Within a mean-field microkinetic model on optB88-vdW//rev-vdW-DF2 (worse than guessing on published processes), thermal ALD growth of Mo on the Mo(321) surface by alternating pulses of (η5-C5H5)Mo(CO)2(NO) and N2H4 (doses: 10 Pa for 2 s then 100 Pa for 10 s, with 5 s purges) (remark: this model missed its lab check; every site acts as a step edge in the model; the model has no sink for the precursor's carbon, so any that stays limits growth; saturation is unsure, as dense layers rebuild the surface; no growth of Mo, with solid C favoured; that may be false, as this functional puts deposition too far uphill; not yet steady) is found to have a net Mo growth per cycle at 100 °C of 0.013 atoms/nm² and a net Mo growth per cycle at 300 °C of 0.049 atoms/nm².